With HISS, we obtain for a (110)-oriented surface of In4Zr5Hf (space group P4/mmm) (6.6 Å film) a calculated band gap of 0.00 eV. Calculations on a (10-10)-oriented surface of ZnCu2AuY4 (space group R-3m) (7.1 Å film) with HSE06 yield a calculated band gap of 0.00 eV. Calculations on Rh3Ta (space group P63/mmc) with HISS yield a calculated band gap of 0.00 eV. With LC-ωPBE, we obtain for CsRbNa2SeS (space group Imm2) a calculated band gap of 7.86 eV. Calculations on a (001)-cut slab of Sn2Ca4N (about 7 Å thick (on the ordered crystal's own axes), with Sr for the outermost Ca) with HSE06 yield a calculated band gap of 0.00 eV. Calculations on Sc3Zr (space group P4/mmm) with vdW-DF2 yield a calculated band gap of 0.00 eV. Calculations on a (010)-oriented surface of PdCs2Sb2 (space group Cmcm) (22.6 Å film) with HISS yield a calculated band gap of 1.38 eV. Calculations on MoW2Ta (space group Imm2) with r²SCAN+SOC yield a calculated band gap of 0.00 eV. With HSE06, we obtain for a (001)-oriented surface of PdSr2Ba (space group Cmcm) (20.7 Å film) a calculated band gap of 0.00 eV. Calculations on the (110) surface of Nb3IrPt2 (space group P4/mmm) (7.9 Å film) with r²SCAN+SOC yield a calculated band gap of 0.00 eV. With HSE06, we obtain for a (11-20)-oriented surface of SnTi4PN2 (space group P-6m2) (6.2 Å film) a calculated band gap of 0.00 eV. Calculations on the (001) surface of Ti2ZnO (space group Cmcm) (10.3 Å film) with PBEsol yield a calculated band gap of 0.00 eV. With PBEsol, we obtain for AgIr2Mg3 (space group P4/mmm) a calculated band gap of 0.00 eV. With PBEsol, we obtain for a (101)-oriented surface of Ga10NiLa2 (space group I4/mmm) (8.5 Å film) a calculated band gap of 0.00 eV. With r2SCAN, we obtain for a (100)-oriented surface of Mo6W3Nb (space group P21/m) (14.9 Å film) a calculated band gap of 0.00 eV. Calculations on a (110)-cut slab of AlCu4 (about 12 Å thick ({210} on the underlying cubic axes), with Pt for the outermost Cu) with optPBE-vdW yield a calculated band gap of 0.00 eV.